Relaxed structures from a DFT study of Be on Ga's site next to In on Ga's site in Ga2O3 (C2/m); on the Ga site with 4 O at 1.84 to 1.87 Å and the Ga site with 6 O at 1.94 to 2.07 Å

They can include metastable forms, forms that only their symmetry keeps from distorting, and reference structures, such as a clean host or a free molecule. Many lattices were held, and may come from another functional. Learned potentials proposed many of the starting structures, and made any amorphous part.

A supercell with the defect (1 Be, 66 Ga, 1 In and 102 O atoms, charge -1), relaxed in r2SCAN:
170
Lattice="-3.3507 -4.5598 -11.2842 -1.3888 -12.1593 5.641 -10.8679 6.0797 -5.6454" pbc="T T T"
Ga -13.516 -1.523 -15.259
Ga -13.519 1.515 -15.264
O -13.065 -4.546 -13.488
O -13.058 -1.519 -13.485
O -13.081 1.505 -13.487
Ga -10.182 -3.025 -12.934
Ga -10.173 0.035 -12.94
O -9.175 -4.545 -12.666
O -9.183 -1.501 -12.655
Ga -13.416 -6.064 -12.328
Ga -13.405 -3.036 -12.317
Ga -13.423 -0.001 -12.326
O -11.532 -5.985 -11.651
O -5.381 -4.56 -11.661
O -11.519 -3.013 -11.632
O -11.52 0.012 -11.644
O -13.675 -7.59 -10.97
O -7.421 -6.066 -10.945
O -13.578 -4.547 -10.916
O -7.441 -3.031 -10.933
O -13.582 -1.51 -10.926
Ga -5.543 -6.084 -10.256
Ga -5.565 -3.043 -10.251
Ga -11.674 -10.674 -10.235
Ga -11.679 -1.508 -10.244
Ga -11.687 1.532 -10.24
In -11.691 -7.554 -10.092
Ga -11.692 -4.546 -10.144
O -9.615 -7.599 -9.897
O -3.646 -6.087 -9.916
O -9.75 -4.558 -9.922
O -9.767 -1.512 -9.917
O -9.777 1.519 -9.897
Ga -8.706 -9.147 -9.603
Ga -8.712 -6.046 -9.588
Ga -8.776 -3.032 -9.622
Ga -8.778 0.004 -9.614
O -12.02 -12.189 -9.076
O -5.912 -7.608 -9.096
O -5.921 -4.565 -9.094
O -12.024 -2.997 -9.064
O -5.903 -1.519 -9.08
O -12.034 0.006 -9.082
O -12.036 3.057 -9.099
O -12.088 -9.276 -8.983
O -12.019 -5.916 -8.852
O -8.31 -12.153 -7.843
O -8.31 -9.112 -7.817
O -8.226 -6.062 -7.827
O -8.323 -3.052 -7.843
O -8.311 -0.009 -7.84
Ga -5.45 -10.634 -7.313
Ga -5.474 -7.601 -7.309
Be -11.505 -6.034 -7.287
Ga -5.47 -4.563 -7.312
Ga -11.531 -3.145 -7.295
Ga -5.421 -1.51 -7.302
Ga -11.553 -0.045 -7.312
Ga -11.569 3.021 -7.329
Ga -11.529 -9.039 -7.249
O -10.633 -7.449 -7.077
O -4.457 -12.154 -7.033
O -10.567 -10.607 -6.977
O -4.455 -9.113 -7.017
O -4.469 -6.084 -7.019
O -10.605 -4.689 -6.988
O -4.455 -3.05 -7.019
O -10.57 -1.571 -7.01
O -10.575 1.497 -7.018
O -10.58 4.545 -7.017
Ga -8.664 -13.679 -6.693
Ga -8.669 -10.632 -6.675
Ga -8.74 -7.563 -6.701
Ga -8.724 -4.574 -6.682
Ga -2.54 -3.043 -6.699
Ga -8.666 -1.534 -6.686
Ga -8.665 1.51 -6.677
O -12.826 -6.076 -6.071
O -6.774 -13.676 -6.01
O -6.784 -10.633 -6
O -12.909 -9.123 -5.998
O -6.797 -7.599 -5.996
O -6.788 -4.547 -5.993
O -6.771 -1.517 -6.003
O -6.766 1.509 -6
O -8.832 -12.157 -5.28
O -8.849 -9.106 -5.283
O -8.828 -6.082 -5.274
O -2.71 -4.562 -5.285
O -8.833 -3.037 -5.28
O -2.693 -1.521 -5.315
O -8.828 -0.004 -5.282
O -8.829 3.028 -5.279
Ga -13.045 -7.572 -4.669
Ga -6.959 -12.149 -4.599
Ga -6.959 -9.101 -4.606
Ga -6.952 -6.076 -4.609
Ga -6.939 -3.044 -4.603
Ga -6.932 -0.007 -4.595
Ga -6.932 3.021 -4.595
O -5.059 -15.222 -4.279
O -5.062 -12.139 -4.282
O -5.052 -9.106 -4.28
O -11.154 -7.614 -4.276
O -5.044 -6.072 -4.273
O -5.031 -3.031 -4.274
O -11.159 -1.518 -4.265
O -5.022 0 -4.277
O -11.158 1.519 -4.28
O -11.152 -4.546 -4.245
Ga -4.111 -13.68 -3.997
Ga -4.057 -10.626 -3.988
Ga -10.164 -9.126 -3.963
Ga -4.052 -7.592 -3.979
Ga -10.181 -6.083 -3.998
Ga -4.045 -4.555 -3.984
Ga -10.156 -3.032 -3.966
Ga -4.016 -1.518 -4.001
Ga -10.165 0.001 -3.979
O -7.31 -10.627 -3.435
O -7.305 -7.591 -3.433
O -7.296 -4.556 -3.437
O -7.294 -1.521 -3.437
O -7.292 1.51 -3.432
O -3.587 -13.702 -2.242
O -3.604 -10.611 -2.221
O -9.7 -9.128 -2.191
O -3.58 -7.595 -2.208
O -9.719 -6.092 -2.215
O -3.579 -4.555 -2.209
O -9.679 -3.031 -2.194
O -3.574 -1.524 -2.218
O -3.564 1.523 -2.212
Ga -6.806 -10.649 -1.664
Ga -6.83 -7.598 -1.662
Ga -6.836 -4.564 -1.661
Ga -6.835 -1.5 -1.655
O -5.795 -12.161 -1.384
O -5.836 -9.115 -1.367
O -5.83 -6.08 -1.37
O -11.968 -4.568 -1.386
O -5.852 -3.034 -1.363
Ga -3.824 -12.159 -1.09
Ga -3.92 -6.082 -1.05
Ga -10.061 -4.567 -1.053
Ga -3.918 -0.001 -1.061
Ga -3.921 -9.119 -1.047
Ga -10.062 -7.602 -1.043
Ga -3.934 -3.037 -1.049
O -2.028 -9.118 -0.37
O -8.165 -7.615 -0.354
O -2.024 -6.094 -0.365
O -8.181 -4.634 -0.373
O -2.033 -3.047 -0.371
O -4.074 -10.641 0.337
O -4.066 -4.579 0.339
O -4.088 -7.603 0.354
O -10.231 -6.098 0.356
Ga -2.168 -10.668 0.974
Ga -2.198 -7.614 1.037
Ga -2.187 -4.567 1.024
O -6.41 -9.131 1.37
O -6.402 -6.079 1.378
Ga -5.398 -10.647 1.645
Ga -5.42 -7.608 1.663
O -2.551 -12.163 2.175
O -2.553 -9.137 2.181
O -2.566 -6.079 2.194
Ga -2.087 -12.17 3.949
Ga -2.091 -9.126 3.955
